Calculated properties

| Formula | Case | Theory | Remark | ΔE for removal of neutral Cl to infinity (all atoms frozen) [eV] |
|---|---|---|---|---|
| H-terminated Si(111) (one H per surface Si) after addition of 2.6 HCl per nm² | recoil ejection of Cl from the surface, outermost Cl atom with 1 Cl-Si bond to the surface, recoil along the outward surface normal, 1.15 nm² cell, 0 K | r2SCAN+rVV10 on r2SCAN geometries | the same calculation in r2SCAN missed its lab check on differences between elements' cohesive energies | 4.53 |